* TaPt2SSe5 (P3m1), Sb substituting for S, 1 in 4: rev-vdW-DF2 D(E) averaged from about 0.4 eV below to about 0.4 eV above EF 0.318 states/eV per atom
* BaCu4As2 (R-3m), (10-10) surface, 3.6 Å film: DFT-HSE06 work function φ 3.48 eV
* AgCuAl4 (P3m1): DFT-PBEsol (remark: without LO-TO splitting) highest optical phonon frequency at Γ 324 cm-1
* Pt₈Si (I4/mmm, No. 139): PET-MAD-S 1.6 (machine-learned potential) average volume per atom 15.0 Å^3/atom
* VO, (11-20) film, roughly 9 angstroms thick: PBEsol+DMFT highest long-lived on-site d-electron moment in the paramagnetic (PM) phase 0.817 Bohr magnetons, instantaneous d-shell moment (maximum over sites) 1.956 Bohr magnetons, quasiparticle mass renormalization 1.950
* Fe2RhAu (I4/mmm): PBEsol+SOC total magnetic moment per atom 1.62 Bohr magnetons per atom
* TiRh₂ (001) surface (Pnma, No. 62), film 15.6 angstroms in thickness: HSE12s D(E) averaged from about 0.2 eV below to about 0.2 eV above EF 0.483 states/eV per atom
* CdHg₂S₃ (100) surface (Imm2, No. 44), film 4.1 angstroms in thickness: MACE-MPA-0 (machine-learned potential) surface energy σ 0.16 J/m²
* M-type GdTaO₄ (C2/c, No. 15), Cu atom occupying a Ta lattice site, substitution level 1/4: TASK total spin magnetic moment of the cell 28 Bohr magnetons, largest atomic spin magnetic moment 6.747 Bohr magnetons
* Y₄IrIn (F4̄3m, No. 216), Pd atom occupying an Ir lattice site, substitution level 1/4: DFT-HSE06 energy of substitution 0.12 eV
* Ba₂Cu₄SnGe₃ (C222, No. 21), Sb atom occupying a Ge lattice site (4-fold site), substitution level 1/9: DFT-PBEsol D(E) averaged from about 0.4 eV below to about 0.4 eV above EF 0.504 states/eV per atom
* RhGeTe (010) surface (Pbca, No. 61), film 9.6 angstroms in thickness: HISS theoretical bandgap 0.00 eV